Q: What does r2SCAN+rVV10 give for a single Pb atom adsorbed on Cu(100)?
A: The distance to the nearest Cu atom (at the easiest hop's saddle) is 2.55 Å, the height above the clean surface's outermost atom (at the easiest hop's saddle) is 2.10 Å, the Bader charge (at the easiest hop's saddle) is 0.33 e and the magnitude of its Hirshfeld spin moment (at the easiest hop's saddle) is 0.00 μB.